Simulation summary

Crystal  Case  Functional  Remark  ⁶⁷Zn C_Q [MHz]
amorphous In-Ga-Zn-O (In:Ga:Zn = 1:1:2)  Zn atom (bonded to 4 O; 4.00 Å from the defect) at an O vacancy holding two H (charge +2; as one H on metal and a hydroxyl; the missing O was bonded to 2 In and 2 Zn; nearest metals Zn at 1.9 Å, In at 2.2 Å, In at 2.5 Å, Zn at 2.6 Å and Ga at 3.3 Å)  HSE06 on r2SCAN geometries  such values missed their lab check; a learned potential made the glass  45.6